Mo1 S2 Se2 Ta1 (space group Pm, #6), ultrathin sheet, number of layers: 2 by rev-vdW-DF2 -> calculated band gap E$_g$ 0.00 eV
Al1 Ga2 In1 O6 (space group R3, #146) by AM05 -> calculated band gap E$_g$ 2.63 eV